We ran r2SCAN+U on triclinic MnO24P6Sb3 (P1) and found that its elastic stiffness constant C45 is -4.8 GPa, its elastic stiffness constant C46 is -1.7 GPa and its elastic stiffness constant C56 is -7.9 GPa.

We ran DFT (r2SCAN) on NbVSb4 (Cm) and found that its average Bader volume per Nb atom is 15.9 Å^3, its average Bader volume per V atom is 11.9 Å^3 and its average Bader volume per Sb atom is 25.9 Å^3.